DFT results

DFT (PBEsol) gives a single Cu adatom at an A step (with a square microfacet), with Ta in every second site of its edge, of Cu(111) (remark: the same calculation in r2SCAN+rVV10 missed its lab check on barriers; the added element's arrangement is assumed) an Ed on the upper terrace (hop mechanism) of 0.065 eV, an Ed for hopping along the lower side of the step edge of 0.376 eV, a barrier for adatom descent by rolling over the step edge, from the upper-edge site of 0.371 eV, a saddle-point energy for hopping down the step relative to the terrace-diffusion saddle point of -0.011 eV, an activation energy for step descent via the exchange mechanism, starting at the upper edge of 0.079 eV and a Schwoebel barrier for exchange at the step edge (descent saddle less terrace saddle) of -0.303 eV.